Computed values

tetragonal PbTiO<sub>3</sub> by PBE0 → calculated minimum direct energy gap 4.423 eV
Ni<sub>2</sub>GeSi (space group P2<sub>1</sub>/m) by DFT-r2SCAN → calculated electronic band gap 0.00 eV
2H-CuAlO2 (space group P63/mmc) by DFT (LDA) → calculated electronic band gap 1.92 eV
rhombohedral Sb, +2% axial strain along [11-20] at fixed cross-section by DFT-PBE (remark: doubtful: the average over energy may be far from the value at the Fermi level itself, and can even change the other way) → electronic DOS in a window of about ±0.2 eV centered on the Fermi energy 0.063 states/eV per atom